Computed values

DFT-r2SCAN run on a-InGaO (In:Ga = 1:2), O atom (bonded to 1 In and 2 Ga; 3.27 Å from the defect) at interstitial H (charge -1; as a hydroxyl; nearest metals Ga at 2.3 Å, Ga at 2.4 Å, Ga at 2.6 Å, Ga at 3.0 Å and In at 3.3 Å) (remark: such values missed their lab check; a learned potential made the glass; metals trap two of the electrons, and in HSE06 such forms are almost never as stable as charge +1) finished: NQCC C_Q for ¹⁷O = 4.12 MHz, asymmetry parameter η of the electric field gradient tensor = 0.34
DFT-r2SCAN run on amorphous Ga-Zn oxide (Ga:Zn = 2:1), O atom (bonded to 2 Ga and 1 Zn; 3.07 Å from the defect) at an O vacancy holding one H (charge -1; as H on metal; the missing O was bonded to 3 Ga; nearest metals Ga at 1.6 Å, Ga at 1.7 Å, Ga at 2.2 Å, Zn at 3.3 Å and Ga at 3.5 Å) (remark: such values missed their lab check; a learned potential made the glass; metals trap two of the electrons) finished: NQCC C_Q for ¹⁷O = 4.59 MHz, asymmetry parameter η of the electric field gradient tensor = 0.09
HSE06 on r2SCAN geometries run on amorphous mixed oxide of indium, gallium and zinc in the atomic proportions 4:1:1, O atom (bonded to 2 In, 1 Ga and 1 Zn at 1.88 to 2.20 Å), defect-free, quenched sample 7 (remark: such values missed their lab check; a learned potential made the glass) finished: NQCC C_Q for ¹⁷O = -2.02 MHz
HSE06 on r2SCAN geometries run on amorphous In-Ga-Zn oxide (In:Ga:Zn = 2:3:1), O atom (bonded to 3 Ga; 3.06 Å from the defect) at an O vacancy (charge 0; the missing O was bonded to 2 In and 2 Ga; nearest metals Ga at 1.6 Å, In at 2.0 Å, In at 2.2 Å, Ga at 2.2 Å and Zn at 3.5 Å) (remark: such values missed their lab check; a learned potential made the glass) finished: NQCC C_Q for ¹⁷O = 6.43 MHz